DFT results

bare (100) surface of TiN, ordered monolayer of the phosphonic acid C11H26NO3P (R-PO(OH)2 → RPO3H* + ½ H2, R = 11-aminoundecyl), grafting density 4.48 molecules/nm², 2 per simulation cell
functional: rev-vdW-DF2
remark: this kind of calculation missed its lab check; such tilts were far too large
average tail tilt angle from the surface normal: 39.5 degrees

bare Ag(111), ordered monolayer of the amine C12H27N (R-NH2 → RNH2*, R = dodecyl), 3.97 molecules per nm², 2 per cell
functional: rev-vdW-DF2
remark: this kind of calculation missed its lab check; such tilts were far too large
average tail tilt angle from the surface normal: 48 degrees

bare Au(111) substrate, ordered monolayer of the alcohol C4H10O (R-OH → RO* + ½ H2, R = butyl), grafting density 5.49 molecules/nm², 2 per simulation cell
functional: rev-vdW-DF2
remark: this kind of calculation missed its lab check; such tilts were far too large; without the herringbone reconstruction
average tail tilt angle from the surface normal: 28 degrees

H-terminated Si(111) (one H per surface Si atom), ordered monolayer of the alkene C9H10 (Si-H* + R-CH=CH2 → Si-CH2CH2R*, R = benzyl), grafting density 3.13 molecules/nm², 2 per simulation cell
functional: rev-vdW-DF2
remark: this kind of calculation missed its lab check; such tilts were far too large
average tail tilt angle from the surface normal: 65 degrees

bare Al(111), ordered monolayer of the phosphonic acid C11H25O3P (R-PO(OH)2 → RPO3H* + ½ H2, R = undecyl), 4.15 molecules per nm², 2 per cell
functional: rev-vdW-DF2
remark: this kind of calculation missed its lab check; such tilts were far too large
average tail tilt angle from the surface normal: 42 degrees

bare tetragonal SrTiO3(001), TiO2-ended, ordered monolayer of the phosphonic acid C4H11O3P (R-PO(OH)2 → RPO3H* + H*, R = butyl, H* on a surface anion), grafting density 4.95 molecules/nm², 3 per simulation cell
functional: rev-vdW-DF2
remark: this kind of calculation missed its lab check; such tilts were far too large; a proton has passed between the heads, so the equation gives their average form
average tail tilt angle from the surface normal: 29 degrees

bare rutile SnO2(110), ordered monolayer of the carboxylic acid C7H5F9O2 (R-COOH → RCOO* + H*, R = 1H,1H,2H,2H-perfluorohexyl, H* on a surface anion), grafting density 1.86 molecules/nm², 2 per simulation cell
functional: rev-vdW-DF2
remark: this kind of calculation missed its lab check; sensitive to the slab's thickness; such tilts were far too large
average tail tilt angle from the surface normal: 78 degrees

bare (10-10) surface of AlN, ordered monolayer of the sulfonic acid C8H18O3S (R-SO3H → RSO3* + H*, R = octyl, H* on a surface anion), grafting density 4.32 molecules/nm², 2 per simulation cell
functional: rev-vdW-DF2
remark: this kind of calculation missed its lab check; such tilts were far too large
average tail tilt angle from the surface normal: 38 degrees

bare Ta(110) substrate, ordered monolayer of the phosphonic acid C18H39O3P (R-PO(OH)2 → RPO3* + H2, R = octadecyl), grafting density 5.21 molecules/nm², 2 per simulation cell
functional: rev-vdW-DF2
remark: this kind of calculation missed its lab check; such tilts were far too large
average tail tilt angle from the surface normal: 25.5 degrees

bare Ti(0001) substrate, ordered monolayer of the amine C18H39N (R-NH2 → RNH2*, R = octadecyl), grafting density 3.85 molecules/nm², 2 per simulation cell
functional: rev-vdW-DF2
remark: this kind of calculation missed its lab check; r2SCAN+rVV10's magnetism here may be an artefact; such tilts were far too large; without spin, though the layer may be magnetic
average tail tilt angle from the surface normal: 49 degrees

hydroxylated α-quartz SiO2(0001) (9.7 geminal silanols/nm²), ordered monolayer of the silanetriol C7H10O3Si (O-H* + R-Si(OH)3 → O-Si(OH)2R* + H2O, R = benzyl), grafting density 4.87 molecules/nm², 2 per simulation cell
functional: rev-vdW-DF2
remark: this kind of calculation missed its lab check; such tilts were far too large; the silanes aren't cross-linked; includes a rearrangement of the surface
average tail tilt angle from the surface normal: 22 degrees

4H-SiC(0001), with one OH on each top Si atom, ordered monolayer of the silanetriol C10H7F17O3Si (O-H* + R-Si(OH)3 → O-Si(OH)2R* + H2O, R = 1H,1H,2H,2H-perfluorodecyl), 3.49 molecules per nm², 2 per cell
functional: rev-vdW-DF2
remark: this kind of calculation missed its lab check; on the hexagonally stacked one of this polytype's two terraces; such tilts were far too large; the silanes aren't cross-linked
average tail tilt angle from the surface normal: 19 degrees

bare (110) surface of RuO2, ordered monolayer of the phosphonic acid C12H27O3P (R-PO(OH)2 → RPO3H* + H*, R = dodecyl, H* on a surface anion), grafting density 3.4 molecules/nm², 2 per simulation cell
functional: rev-vdW-DF2
remark: this kind of calculation missed its lab check; r2SCAN+rVV10's magnetism here may be an artefact; such tilts were far too large; a proton has passed between the heads, so the equation gives their average form; without spin, though the layer may be magnetic
average tail tilt angle from the surface normal: 53 degrees

bare Cu(100), ordered monolayer of the carboxylic acid C12H25NO2 (R-COOH → RCOO* + ½ H2, R = 11-aminoundecyl), 5.26 molecules per nm², 2 per cell
functional: rev-vdW-DF2
remark: this kind of calculation missed its lab check; such tilts were far too large
average tail tilt angle from the surface normal: 29.5 degrees

bare Nb(110) substrate, ordered monolayer of the carboxylic acid C9H18O2 (R-COOH → RCOO* + ½ H2, R = octyl), grafting density 5.21 molecules/nm², 2 per simulation cell
functional: rev-vdW-DF2
remark: this kind of calculation missed its lab check; such tilts were far too large; a carboxylate has bent over, and binds through its carbon too
average tail tilt angle from the surface normal: 7 degrees

bare (10-10) surface of GaN, ordered monolayer of the sulfonic acid C12H26O3S (R-SO3H → RSO3* + H*, R = dodecyl, H* on a surface anion), grafting density 2.43 molecules/nm², 2 per simulation cell
functional: rev-vdW-DF2
remark: this kind of calculation missed its lab check; such tilts were far too large
average tail tilt angle from the surface normal: 63.5 degrees